Calculated properties

Crystal & Space group & Method & Drude plasma energy ħΩ_p [eV] & rms band velocity at the Fermi level [×10⁵ m/s] & Interconnect figure of merit ρλ [×10⁻¹⁶ Ω m²] & Minimum unscreened plasma frequency [eV] & Maximum plasma frequency [eV] & Electrical resistivity times electron mean free path (ρ·λ) for transport along the best axis [×10⁻¹⁶ Ω m²] \\
\hline
orthorhombic Mn$_{6}$CoRu & #65 & DFT-r2SCAN & 2.99 & 3.63 & 21.7 & 2.76 & 3.18 & 19.4 \\
monoclinic CuAu$_{2}$Zn$_{6}$ & #12 & DFT-r2SCAN & 7.80 & 12.4 & 10.4 & 7.13 & 8.35 & 9.31 \\